We ran HSE06//r2SCAN+rVV10 on the reaction HF(g) → HF(surface, split or whole) on initially clean, siloxane-terminated α-quartz SiO2(0001) surface after adsorption of 7.0 HF molecules per nm² (1.44 nm^2 surface supercell) (remark: not checked against measurements; a rebuilt layer, which a real surface needn't reach) and found that its average reaction energy from zero to this coverage is -1.01 eV and its incremental reaction energy, averaged from 4.9 per nm² up to this coverage is -0.56 eV.
We ran HSE06 on HfO2 (polar orthorhombic Pca2₁) doped with Cr on 12.5% of the cation sublattice and charge-balanced by vacancies on 3.12% of O sites (zero external stress, one Hf28Cr4O62 SQS supercell, one domain, index 1 for the long axis and 3 for the polar axis, pointing along P relative to fluorite) (remark: not checked against measurements) and found that its d33 is -1.6 pm/V, its d31 is -2.9 pm/V, its d32 is -1.3 pm/V, its d15 is -3.4 pm/V, its d24 is 5.4 pm/V and its thin-film piezoelectric coefficient d33,f along c, substrate-clamped is -2.81 pm/V.
We ran HSE06 on r2SCAN geometries on C interstitial at the 30° Shockley partial dislocation in Si (elemental silicon) (Fd-3m, #227) (Burgers vector 1/6⟨112⟩, line along ⟨110⟩, glide plane (111), core structure: glide set, with its core atoms paired along the line, one defect per 15.4 Å of line) (remark: not checked against measurements) and found that its thermodynamically stable defect charge state at the core, midgap Fermi level is 0.00 e, its stable q (bulk site, E_F − E_V = E_g/2) is 0.00 e, its ε(+1/0) − E_VBM in the bulk is 0.32 eV and its ε(0/-1) − E_VBM in the bulk is 1.02 eV.
We ran transition-state theory on rev-vdW-DF2//r2SCAN+rVV10 on the reaction HfCp2Me2 → Hf(C5H5)2Me* + Me* (with further changes of bonds; HfCp2Me2 = bis(cyclopentadienyl)dimethylhafnium) on bare C54-TiSi2(001) (1.57 nm² cell, gas at 10 Pa) (remark: this method missed its lab check on sticking probabilities; a lower path may exist; a lower, reacted state exists; other bonds change too; the product can fall back, so it assumes a further step that takes 1 s; the slab has a lower form; with estimated vibrations) and found that its log10 of the net turnover frequency in s⁻¹ at 150 °C, neglecting competing reactions is -3.0, its log10 of the net turnover frequency in s⁻¹ at 250 °C, neglecting competing reactions is -4.3, its log10 of the net turnover frequency in s⁻¹ at 350 °C, neglecting competing reactions is -6.0 and its log10 of the net turnover frequency in s⁻¹ at 450 °C, neglecting competing reactions is -7.3.
When the reaction O-H* + HfCl4 → O-HfCl3* + HCl at a full inhibitor layer of (dimethylamino)trimethylsilane (bound by SiMe3(NMe2) + H* → SiC3H9* + C2H7N; 2.5 per nm²), less one molecule per cell, on non-crystalline HfO2 with 6.7 surface OH groups per square nanometer (simulation cell cross-section 1.19 nm²) is calculated with HSE06-D3(BJ)//r2SCAN+rVV10 (remark: not checked against measurements; from a constrained structure, not a true saddle; one patch of a glass that a learned potential made; the products lie above the transition state), the TS energy relative to separated reactants is -1.20 eV and the change in transition-state energy due to the inhibitor (inhibited − uninhibited, most favorable site on each) is 0.57 eV.
When oxygen vacancy (V_O) in low-density amorphous InGaZnO4 (ρ = 5.53 g/cm³) (sample #1, 168 atoms) is calculated with HISS + transition-state theory with r2SCAN prefactors (remark: a learned potential made the glass; not checked against measurements), the diffusion activation energy of the defect (charge state +2, 100–400 °C) is 1.57 eV and the log10 of the pre-exponential factor of the diffusion coefficient in cm²/s, q = +2, from 100 to 400 °C is -1.6.
When the 180° domain wall parallel to (10-10) in Ga0.500Sc0.500N (wurtzite, P6_3mc) (zigzag IDB*, single disorder realization, 216 sites) is calculated with LDA on r2SCAN+rVV10 geometries (remark: not checked against measurements), the domain wall energy is 170 mJ/m² and the mean ΔE_DW,mig (flat wall, single step) is 162 mJ/m².
When an ordered monolayer of the thiol C2H6S (R-SH → RS* + ½ H2, R = ethyl) on bare Ni(111) substrate (4.81 × 10¹⁴ molecules/cm², 1 per cell) is calculated with optB88-vdW on rev-vdW-DF2 geometries (remark: not checked against measurements), the per-molecule reaction energy ΔE_r (from the uncoated surface and gaseous reactant, ΔE_r < 0 favorable) is -1.74 eV.
We ran HSE06 ΔSCF on r2SCAN geometries on a titanium-for-magnesium substitution (TiMg) in MgO (magnesium monoxide) (Fm-3m, #225) (charge +2, atom: Mg with 6 O at 2.05 to 2.15 Å, 3.0 Å from the defect) (remark: such values missed their lab check, which had only other elements; the frozen core may make Mg's shifts 10 to 20% too large) and found that its Mg 2p binding energy shift with respect to the pristine bulk is 0.83 eV.
We ran r2SCAN+rVV10 on rescaled r2SCAN geometries on interstitial O in TiAl (P4/mmm) (under 1 bar each of H2O and H2, if no compound forms) (remark: not checked against measurements; run without spin, though r2SCAN would give the crystal moments; beyond the dilute limit, so only a formal value) and found that its base-10 logarithm of the solid solubility of oxygen at 100 °C in atoms per matrix atom is 17.7, its base-10 logarithm of the solid solubility of oxygen at 400 °C in atoms per matrix atom is 8.9 and its base-10 logarithm of the solid solubility of oxygen at 800 °C in atoms per matrix atom is 4.9.
We ran CCSD(T)//ωB97X-D3(BJ) on Hf(SH)2⁻ formation through loss of neutral SH in DEA to gaseous Hf(SH)3 (remark: not checked against measurements) and found that its thermodynamic threshold (T = 0 K) is 2.62 eV.
We ran transition-state theory on rev-vdW-DF2//r2SCAN+rVV10 on the reaction SiH3Cl(g) → SiH3* + Cl* (dissociative adsorption) at two bonded surface atoms (bare Ge and bare Ge) on otherwise hydrogen-covered germanium (110) surface (periodic surface cell, 1.36 nm²) (remark: r2SCAN+rVV10 missed its lab check on barriers) and found that its log rate (base 10, s⁻¹ per free site) with the gas at 1 Torr as the initial state, at 300 °C is -1.1, its log rate (base 10, s⁻¹ per free site) with the gas at 1 Torr as the initial state, at 400 °C is -0.7, its log rate (base 10, s⁻¹ per free site) with the gas at 1 Torr as the initial state, at 500 °C is -0.3, its log10(k/s⁻¹) from the adsorbed state at 300 °C is 6.6, its log10(k/s⁻¹) from the adsorbed state at 400 °C is 7.3 and its log10(k/s⁻¹) from the adsorbed state at 500 °C is 7.9.
We ran HSE06 on r2SCAN+rVV10 geometries on antipolar orthorhombic ZrO2 (Pbca) with 12.5 cat.% Y, 6.25 cat.% Ce and charge-compensating oxygen vacancies (3.12% of O sites) (σ = 0, single SQS configuration, Zr26Y4Ce2O62) (remark: not checked against measurements; the antipolar phase is strongly distorted) and found that its calculated bandgap (counting any defect levels) is 3.7 eV.
When an extra Ru atom in borosilicate glass with four B to 15 Si (charge +3, Fermi level at mid-gap, mean over cells' lowest sites) is calculated with HSE06 on r2SCAN geometries (remark: not checked against measurements; the glass is a bond-switching model), the solution energy relative to a free Ru atom is 4.48 eV.
We ran HSE06 on a tantalum-for-zirconium substitution (TaZr) in ordered PbZr0.5Ti0.5O3 (R3m, #160) (remark: this charge state isn't settled) and found that its nearest-neighbor Ta-O distance (charge state +1) is 1.89 Å, its tantalum displacement from the lattice site in the +1 charge state is 0.05 Å, its nearest-neighbor Ta-O distance (charge state 0) is 1.87 Å and its tantalum displacement from the lattice site in the 0 charge state is 0.04 Å.
We ran r2SCAN on Mg/Ta co-doped zinc-blende AlN (8.33% Mg and 4.17% Ta, as fractions of cation sites) (σ = 0, single SQS configuration, Al42Mg4Ta2N48) (remark: not checked against measurements) and found that its energy relative to the wurtzite phase is 94.3 meV per formula unit.
We ran r2SCAN on r2SCAN+rVV10 geometries on an O atom (bonded to C, and to Al of the surface) of intact adsorbed HCHO on non-crystalline Al2O3 carrying 7.2 OH per nm² of surface (at a coverage of 0.90/nm²) (remark: one small patch, and a learned potential made the glass; the surface is metastable, as it has a lower form; at best metastable, as a reacted form is lower; less sure, as electrons probably drifted into a level that the hole pulls down) and found that its Bader charge of O with the core hole (hole charge included) is -0.72 e and its Bader electrons gained by the adsorbate upon core-hole creation (overestimates the charge transfer) is 0.47.
We ran LAK on r2SCAN geometries on an O atom (bonded to 3 In and 1 Zn; 2.78 Å from the defect) at an O vacancy (charge 0; the missing O was bonded to 2 In and 1 Ga; nearest metals In at 1.7 Å, In at 1.8 Å, Ga at 2.2 Å, In at 3.6 Å and Zn at 3.8 Å) in a-In–Ga–Zn–O with cation ratio In:Ga:Zn = 10:1:1 (remark: such values missed their lab check; a learned potential made the glass; it may ionize in a larger cell) and found that its NQCC C_Q for ¹⁷O is 1.70 MHz.
We ran collision-limit rate theory on PW6B95-D3(BJ)//ωB97X-D3(BJ) on the gas-phase oxidative addition CoCp(CO) + HI → CoHCpI(CO) (remark: the same calculation in ωB97M-V missed its lab check on rates; no saddle was found, and the real rate may be far lower; needs a change of spin, so may be far slower; may be far slower at low pressure) and found that its decadic logarithm of an upper limit on the high-pressure rate constant k_∞ (cm³ molecule⁻¹ s⁻¹) on the singlet potential energy surface at 100 °C is -9.6, its decadic logarithm of an upper limit on the high-pressure rate constant k_∞ (cm³ molecule⁻¹ s⁻¹) on the singlet potential energy surface at 200 °C is -9.5, its decadic logarithm of an upper limit on the high-pressure rate constant k_∞ (cm³ molecule⁻¹ s⁻¹) on the singlet potential energy surface at 300 °C is -9.5 and its decadic logarithm of an upper limit on the high-pressure rate constant k_∞ (cm³ molecule⁻¹ s⁻¹) on the singlet potential energy surface at 400 °C is -9.5.
When interstitial H in amorphous In-Zn oxide (In:Zn = 1:3) (charge -1, with H bonded to Zn at 1.69 Å, In at 1.88 Å, and 2.46 Å from the nearest O) is calculated with r2SCAN (remark: a learned potential made the glass; this method's wavenumbers just missed their lab check), the wavenumber of the stiffest harmonic H mode is 1561 1/cm and the Bader charge on H is -0.44 e.
We ran ωB97X-D3(BJ) on the prereaction complex for gas-phase formation of Ta(HCOO)I4 and HI from TaI5 and HCOOH by protonolysis (multiplicity: singlet) and found that its hydrogen–iodine distance for the bond that the reaction forms is 2.42 Å and its MBO(H–I) for the bond formed during the reaction is 0.15.
We ran RPBE//rev-vdW-DF2 on the reaction Ru(chd)(CO)3(g) → Ru(s) + chd(g) + 3 CO(g) (chd: 1,3-cyclohexadiene) (remark: this method missed its lab check, putting depositions too far uphill) and found that its ΔE_rxn (electronic) is 2.43 eV, its Δ_rG at 200 °C, p_i = 1 bar for every gas is 0.12 eV, its Δ_rG at 300 °C, p_i = 1 bar for every gas is -0.32 eV and its Δ_rG at 400 °C, p_i = 1 bar for every gas is -0.75 eV.
When a random O atom in a-In–Ga–Zn–O with cation ratio In:Ga:Zn = 4:2:3 (defects: none) is calculated with r2SCAN with a full core hole (remark: such values missed their lab check; a learned potential made the glass), the 1-sigma spread of the intensity-weighted mean energy of the O K-edge absorption over 32 sites is 0.25 eV, the O K-edge XAS centroid (528–548 eV, 1 eV broadening, calibrated to the measured ZnO peak, averaged over the 3 O sites bonded to 2 In, 1 Ga and 1 Zn) is 538.58 eV, the centre of gravity of the oxygen K-edge absorption spectrum in the range 528–548 eV (broadened by 1 eV, calibrated to the experimental ZnO peak), mean for the 3 sites with 2 In and 1 Zn nearest neighbours is 538.40 eV, the centre of gravity of the oxygen K-edge absorption spectrum in the range 528–548 eV (broadened by 1 eV, calibrated to the experimental ZnO peak), mean for the 3 sites with 3 In and 1 Zn nearest neighbours is 538.39 eV, the centre of gravity of the oxygen K-edge absorption spectrum in the range 528–548 eV (broadened by 1 eV, calibrated to the experimental ZnO peak), mean for the 4 sites with 1 In and 2 Ga nearest neighbours is 538.63 eV and the O K-edge XAS centroid (528–548 eV, 1 eV broadening, calibrated to the measured ZnO peak, averaged over the 6 O sites bonded to 1 In, 1 Ga and 1 Zn) is 538.53 eV.
We ran HSE06 on r2SCAN+rVV10 geometries on In-Ta co-doped m-Hf0.5Zr0.5O2 (P21/c), 6.25 cat% In and 6.25 cat% Ta (σ = 0, single SQS configuration, Hf14Zr14In2Ta2O64) (remark: not checked against measurements) and found that its highest occupied level relative to that of the polar Pca2_1 phase, aligned at the anions is 0.02 eV and its anion-aligned conduction band edge, with the polar Pca21 phase's conduction band edge as zero is -0.20 eV.
When an ordered monolayer of the thiol C12H26S (R-SH → RS* + H*, R = dodecyl, H* on a surface anion) on bare wurtzite ZnO(10-10) (2.98 molecules per nm², 1 per cell) is calculated with BEEF-vdW on rev-vdW-DF2 geometries (remark: this kind of calculation missed its lab check; such changes were mostly too negative), the coating-induced work function change Δφ from the vacuum level shift under flat-band conditions is -1.10 eV.
When an intermediate of the gas-phase ligand exchange TaCl5 + Al(N(CH3)2)3 → Ta(N(CH3)2)Cl4 + Al(N(CH3)2)2Cl (singlet state, old and new bonds both present) is calculated with ωB97M-V//ωB97X-D3(BJ) (remark: not checked against measurements), the H − H(separated reactants) at 298 K is -154.5 kJ mol⁻¹.
When the gas-phase reaction SiHCl3 → SiHCl2 + Cl is calculated with a collision-limit estimate on PBE0-D3(BJ) (remark: not checked against measurements), the log10 of an upper bound on the high-pressure rate constant in s⁻¹ at 200 °C is -32.1, the log10 of an upper bound on the high-pressure rate constant in s⁻¹ at 300 °C is -23.4 and the log10 of an upper bound on the high-pressure rate constant in s⁻¹ at 400 °C is -17.4.
We ran r2SCAN+rVV10 on a C dangling bond (backed by three Si) near the interface of SiO2 on the polar faces of 4H-SiC (model 4) (0.8 Å into the 4H-SiC from interface 2, the C face, (000-1), of 4H-SiC against SiO2, total charge 0, reaction: C• + H2 → C-H + H) (remark: one path at one site in one model; the same calculation in HSE06 missed its lab check) and found that its E_IS − E(DB⁰) − E(H2, gas) is 0.52 eV, its E_TS relative to neutral DB + H2(g) is 0.64 eV and its reaction energy from isolated reactants to isolated products is 0.30 eV.
When Ge on C's site in 3C-SiC (F-43m) (charge +2, 2 unpaired electrons, no free-carrier scattering, 1e20 defects/cm³) is calculated with r2SCAN + T-matrix and Boltzmann transport (remark: this method missed its lab check on dopants that give free carriers; the defect's scattering is probably a little low; leaves out scattering by the defect's spin or reorientation; may not be converged in the phonon mesh; rough, as its electronic state depends on the k-points), the κ_lat(200 K) is 268 W m⁻¹ K⁻¹, the κ_lat(400 K) is 153 W m⁻¹ K⁻¹ and the κ_lat(600 K) is 111 W m⁻¹ K⁻¹.
We ran r2SCAN on an O atom (neighbours Ga at 1.82 Å (which has 4 O), Ga at 1.87 Å (4 O), Ga at 1.91 Å (3 O); 2.91 Å from the defect) at an O vacancy (charge +1; the missing O was bonded to 4 Ga; nearest metals Ga at 1.9 Å, Ga at 2.1 Å, Ga at 2.4 Å, Ga at 2.4 Å and Ga at 3.2 Å) in amorphous indium gallium oxide with an atomic In:Ga ratio of 1:5 (remark: a learned potential made the glass; this form is never the stable one in HSE06) and found that its s-like net spin within the atom's PAW radius is 0.009 electrons and its l = 1 projected spin population in the atom's PAW augmentation sphere is 0.045 electrons.
When CH3OH/NbSi2(10-12) (Si-terminated) is calculated with RPBE//rev-vdW-DF2 (remark: the same calculation in rev-vdW-DF2 missed its lab check), the chemisorption or physisorption energy (negative if bound) is -0.07 eV and the reaction energy to form it from the gases CH4, H2O and H2 is 1.21 eV.
We ran r2SCAN on B substituting for Si at the metastable form of the coincidence interface of C54 TiSi2(001) with N-terminated wurtzite AlN(000-1) (one solute atom per 0.79 nm², matched at 4:9 surface cells, rotated by 0.1°, AlN strained by 2.5% and 1.9%, with a the shortest axis and c the longest) (remark: this method missed its lab check; an idealized interface, with no sites tried inside the AlN; the clean interface may be only metastable; the conductor would break within itself first) and found that its Rice-Wang change in cleavage work per impurity atom (negative when embrittling), impurity left on the TiSi2 side of the cleaved interface is -0.27 eV and its ΔW_sep/A, solute on the TiSi2 fracture surface is -0.06 J/m².